First-principles data

DD-RSH-CAM gives substitutional Ti on the Ge site (TiGe) in argutite (germanium dioxide) (remark: this method missed its lab check on levels) a zero phonon line (hole capture at charge -1) of 4.28 eV, a relaxation energy (hole capture at charge -1) of 0.98 eV, a mean phonon energy (hole capture at charge -1) of 90 meV, a lower bound on the Huang Rhys factor (hole capture at charge -1) of 10.8, a classical barrier to nonradiative capture (hole capture at charge -1) of 2.78 eV and an emission peak if radiative (hole capture at charge -1) of 3.30 eV.

r²SCAN with HSE06 band edges gives substitutional In on the Ca site (InCa) in fluorite calcium fluoride (remark: this method missed its lab check on levels) a zero phonon line (hole capture at charge -1) of 6.02 eV, a relaxation energy (hole capture at charge -1) of 1.94 eV, a mean phonon energy (hole capture at charge -1) of 40 meV, a lower bound on the Huang Rhys factor (hole capture at charge -1) of 48.7, a classical barrier to nonradiative capture (hole capture at charge -1) of 2.13 eV and an emission width at 300 K (hole capture at charge -1) of 0.82 eV.

DD-RSH-CAM predicts that substitutional La on the In site (LaIn) in ordered In0.125Al0.875N (space group Cm) (chemically ordered alloy) (remark: a charge may not be stable) has a zero phonon line (electron capture at charge +1) of 3.91 eV, a relaxation energy (electron capture at charge +1) of 0.80 eV, a mean phonon energy (electron capture at charge +1) of 69 meV, a lower bound on the Huang Rhys factor (electron capture at charge +1) of 11.5, a classical barrier to nonradiative capture (electron capture at charge +1) of 3.04 eV and an emission peak if radiative (electron capture at charge +1) of 3.12 eV.

HSE predicts that Ru on Nb's site in ferroelectric LiNbO3 (space group R3c) has a zero phonon line (hole capture at charge -1) of 2.93 eV, a relaxation energy (hole capture at charge -1) of 0.91 eV, a mean phonon energy (hole capture at charge -1) of 84 meV, a lower bound on the Huang Rhys factor (hole capture at charge -1) of 10.9, a classical barrier to nonradiative capture (hole capture at charge -1) of 1.12 eV and an emission peak if radiative (hole capture at charge -1) of 2.02 eV.